First-principles data

formula  system  method  remark  surface energy (mean of both faces) [J/m²]  relative energy ΔE referenced to monoclinic P21/c bulk [meV per cation]  relative energy of the parent bulk polymorph, referenced to bulk monoclinic P21/c [meV per cation]  vacuum-level difference ΔE_vac between the two sides (absolute value) [eV]
freestanding (100)-oriented antipolar Pbca Hf0.5Zr0.5O2 thin film with a thickness of 12 cation layers  indices based on a 10.0 × 5.2 × 5.1 Å unit cell, layered Hf/Zr ordering, bare surfaces  LDA on r2SCAN+rVV10 geometries  not checked against measurements  2.04  308.9  26.8  0.00